Computed values

Task: estimate the MS-PBEl result for intermetallic Mo₂CrMn₃ (space group R3̄m) (+1% biaxial strain in the (0001) plane).
Answer: average volume per atom 12.4 Å3/atom

Q: What does r2SCAN give for ZnCd₃Se₂Te₂ (space group Cmm2)?
A: The me* is 0.10 m₀.

Task: estimate the OFR2 result for MnRu₂As (manganese ruthenium arsenide) (space group Fm3̄m).
Answer: total magnetic moment per atom 0.98 μB/atom

Task: estimate the SevenNet-l3i5 (machine-learned potential) result for CaYZn2 (space group Fm-3m).
Answer: average volume per atom 23.6 Å3/atom